DFT results

PBE run on Al12As9SbP2 (Pm) finished: mean distance from Sb to its 4 nearest neighbours = 2.624 Å, mean distance from P to its 4 nearest neighbours = 2.413 Å
PBE run on InAlSTe2, sheet finished: density of states within about 0.4 eV of the Fermi level = 0.298 states/eV per atom
PET-OMAD-S (machine-learned potential) run on Ta₂NbP₃ (Amm2, no. 38) finished: formation energy = -1.0 eV per atom
PBE run on Ni23B6 (Fm-3m), Pd substituting for Ni (next to 4 Ni), 1 in 23 finished: substitution energy = -0.2 eV
revTPSS run on Pb₅S₄Se (C2/m, no. 12), (100)-oriented surface, 6.2 Å film finished: electron affinity = 3.9 eV
PBEsol run on ZrTiSi₂ (Pmn2₁, no. 31), (100)-oriented surface, 9.2 Å film finished: work function = 3.7 eV
r2SCAN run on Ba₂CdAs₂ (Cmc2₁, no. 36), (100)-oriented surface, 9.1 Å film finished: ionization energy = 3.4 eV
vdW-DF-cx run on VNbO₄ (Imm2, no. 44), substitutional F on the O site (next to 1 Nb and 2 V), 12.5% F finished: net spin moment of the cell = 4.754 μB, largest spin moment on one atom = 1.839 μB
r2SCAN run on CsOs₂O₆ (I4₁/amd, no. 141), substitutional C on the O site, 1 in 24 finished: substitution energy = 3.7 eV
PBE run on Ga3Al3P2As4 (P3m1), neutral P vacancy (next to 1 Al and 3 Ga), 36-atom cell, from the pure elements (remark: doubtful: it includes the strain energy of another functional's geometry) finished: formation energy = 3.2 eV
PBEsol run on AgSe (C2/c, no. 15), (010)-oriented surface, 8.2 Å film finished: density of states at the Fermi level = 0.661 states/eV per atom
PBE+D4 run on Sr₂CuO₂Br₂ (I4/mmm, no. 139), neutral missing Cu atom, 35-atom cell finished: density of states within about 0.4 eV of the Fermi level = 0.145 states/eV per atom